MgPb intermetallic (space group P4/mmm) (+3.6% biaxial strain in the (001) plane, other dimensions held) was studied in PBE (remark: without LO-TO splitting), where its highest-frequency Γ mode without LO–TO splitting equals 118 1/cm. the zirconium titanium palladium silicide ZrTi2PdSi4 (space group Pm) (-1.5% uniaxial strain along [010]) was studied in PBEsol, where its volume equals 15.4 Å3/atom. the iron gallium boride Fe3GaB (space group Pm-3m) was studied in PBEsol (remark: doubtful), where its net spin moment equals 0.82 μB per atom. the zirconium rhodium aluminum antimonide Zr2Rh4AlSb (space group R-3m) was studied in MACE-MPA-0 (machine-learned potential), where its single-crystal elastic constant C11 equals 169.7 GPa, its single-crystal elastic constant C12 equals 237.8 GPa, its single-crystal elastic constant C13 equals 114.4 GPa, its single-crystal elastic constant C33 equals 202.2 GPa and its single-crystal elastic constant C44 equals -677.3 GPa. InB3Sb4 (space group P-43m) was studied in vdW-DF-cx, where its formation enthalpy equals 0.51 eV/atom. Co2CuAl intermetallic (space group P3m1) was studied in PET-OMat-S (machine-learned potential), where its volume equals 12.0 Å3/atom. Within r²SCAN, the lanthanum rhodium silicide LaRhSi3 (space group I4mm) (+1.2% shear strain between [100] and [001]) (remark: without LO-TO splitting) is found to have a highest-frequency Γ mode without LO–TO splitting of 361 1/cm. MgCdSn2O6 (space group R3) (-2% biaxial strain in the (0001) plane) was studied in SevenNet-l3i5 (machine-learned potential), where its elastic strain energy equals 9.811 meV/atom and its average of the two in-plane principal stresses (tension taken as positive) equals -6.359 GPa. Within PBEsol, In3PSb2 (space group I4/mmm) (+1.6% uniaxial strain along [100]) is found to have a mean density of states in a window of roughly ±0.2 eV centred on EF of 0.597 states/eV per atom. Within SevenNet-0 (machine-learned potential), NbMoCo4 intermetallic (space group F-43m) is found to have a formation enthalpy of -0.15 eV/atom. Pb2SnHgTe4 (space group I4/mmm) was studied in MACE-MPA-0 (machine-learned potential), where its formation enthalpy equals -0.29 eV/atom. Within PBE+U, the strontium nickel vanadium oxide SrNiV3O8 (space group R-3m) is found to have a net spin moment of 0.39 μB per atom.